{"formula": "gaseous NHBr2", "case": "name: dibromoamine", "xc": "CCSD(T)//ωB97X-D3(BJ)", "ionisation energy (vertical) [eV]": 9.89}
{"formula": "an isolated pair of neutral Ca and Cr atoms", "case": "lowest electronic state found", "xc": "scalar-relativistic r²SCAN", "E(HOMO) at a distance of 1.1 Å [eV]": -4.30, "E(HOMO) at a distance of 1.2 Å [eV]": -3.72, "E(HOMO) at a distance of 1.3 Å [eV]": -3.29, "E(HOMO) at a distance of 1.4 Å [eV]": -3.00, "E(HOMO) at a distance of 1.5 Å [eV]": -2.87, "E(HOMO) at a distance of 1.6 Å [eV]": -3.13}
{"formula": "surface vacancy in fcc Cu(210)", "case": "unreconstructed surface", "xc": "r²SCAN", "remark": "not checked against measurements; this ideal face wouldn't be stable in equilibrium", "hop-rate prefactor along [001] (Vineyard, harmonic approximation) [THz]": 32, "imaginary frequency of the transition state for diffusion along [001] (absolute value) [THz]": 1.8}
{"formula": "(O2)_i in amorphous In–Ga–Zn–O (In:Ga:Zn = 3:1:2)", "case": "void-adjacent site where it sits as triplet O2 in charge state 0, neither O bonded to a metal", "xc": "HISS", "remark": "a learned potential made the glass; not checked against measurements, and a related check on crystals missed; one site in one model", "(0/-) defect level below the bottom of the conduction band [eV]": 0.33}
{"formula": "Mo(N(CH3)2)4 adsorbed on Mo(110) precovered with 24.0 B per nm²", "case": "slab area 1.75 × 10⁻¹⁴ cm² per cell", "xc": "rev-vdW-DF2", "remark": "this method missed its lab check on clean surfaces; the search may have missed a lower arrangement of the layer", "adsorption energy (negative values indicate binding) [eV]": -4.36}
{"formula": "freestanding (011)-oriented Hf0.5Zr0.5O2 thin film 8 cation layers thick, cut from the ferroelectric orthorhombic Pca2_1 phase", "case": "c as the polar axis, Hf layers alternating with Zr layers, 37 Å² surface cell with 4 H2O added to each side and 1 H⁺ removed from the positive side and placed on the negative side", "xc": "r²SCAN+rVV10", "remark": "not checked against measurements", "mean Bader charge of H2O bound to no cations (at the polarization's positive face) [e]": 0.00, "mean bond distance to the cation for 1-coordinate H2O on the positively polarised face [angstrom]": 2.15, "mean atoms-in-molecules (AIM) charge of H2O linked to 1 cation on the positively poled face [e]": 0.01}
{"formula": "WSi2 (tungsten disilicide)", "case": "step along [1-10] on the (110) surface, C11b structure, unreconstructed, one layer high, from the vicinal (1 1 -1) surface with terraces 7.8 Å wide, third lowest-energy edge termination in PBEsol at midway chemical potentials, whose least coordinated atom is W with 5 neighbours, with 1 fewer Si atom per period than the crystal and its terraces would have", "xc": "LDA on rescaled PBEsol geometries", "remark": "such dipoles came out smaller than the few measured ones", "step-induced dipole moment μ per edge repeat (μ > 0 lowers the work function) [D]": 0.365}
{"formula": "the gas-phase dissociation hfac⁺ (rearranged) → CF3CCHC(O)CF3⁺ (rearranged) + O", "case": "parent molecule: the neutral radical of the hexafluoroacetylacetonato ligand", "xc": "ωB97M-V//ωB97X-D3(BJ)", "remark": "not checked against measurements; the ion is at best metastable", "energy change on dissociation at 0 K [eV]": 3.80}